Simulation summary

1. InGaZnO4 (amorphous, low density, 5.24 g/cm³), In atom (neighbours O at 2.02, 2.08, 2.12 and 2.15 Å; nearest metal Zn at 3.28 Å; 6.05 Å from the defect) at an O vacancy (charge +1; the missing O was bonded to 1 In, 1 Ga and 1 Zn; nearest metals In at 1.8 Å, Zn at 2.1 Å, Ga at 2.8 Å, In at 3.0 Å and Ga at 3.3 Å): HSE06 on r2SCAN geometries (remark: not checked against measurements; a learned potential made the glass; this method's Ga and In couplings were 30 to 70% too small in two measured radicals; the isotropic part lacks core polarization; this form is never the stable one in HSE06) isotropic hyperfine parameter a for In-115 24.7 MHz, ¹¹⁵In hyperfine interaction along the principal axis of weakest coupling 24.4 MHz, ¹¹⁵In hyperfine interaction along the principal axis of second-strongest coupling 24.5 MHz, largest-magnitude principal value of the ¹¹⁵In hyperfine tensor 25.1 MHz
2. amorphous oxide with a metal composition of In:Ga:Zn = 1:1:2, In atom (neighbours O at 2.03, 2.05, 2.06, 2.17 and 2.37 Å; nearest metal Zn at 3.23 Å; 3.92 Å from the defect) at an O vacancy (charge +1; the missing O was bonded to 1 In, 1 Ga and 2 Zn; nearest metals Zn at 2.2 Å, Ga at 2.3 Å, In at 2.5 Å, Zn at 2.7 Å and Zn at 2.9 Å): HSE06 on r2SCAN geometries (remark: not checked against measurements; a learned potential made the glass; this method's Ga and In couplings were 30 to 70% too small in two measured radicals; the isotropic part lacks core polarization; this form is never the stable one in HSE06) isotropic hyperfine parameter a for In-115 57.5 MHz, ¹¹⁵In hyperfine interaction along the principal axis of weakest coupling 56.6 MHz, ¹¹⁵In hyperfine interaction along the principal axis of second-strongest coupling 56.9 MHz, largest-magnitude principal value of the ¹¹⁵In hyperfine tensor 59.0 MHz